With PBE, we obtain for TiV2CN2 [P-6m2, no. 187] a magnetization M of 0.22 μB/atom.
With PBE, we obtain for V3Sn [Pm-3n] (on the lattice of V3Ge) a magnetization M of 0.00 μB/atom.
With LDA, we obtain for Ni2AgGe [Fm-3m, no. 225] (fixed Ni2AgSn cell) a magnetization M of 0.00 μB/atom.
With PBE, we obtain for NiAgRh2 [I4/mmm, no. 139] (fixed NiAgCu2 cell) a magnetization M of 0.07 μB/atom.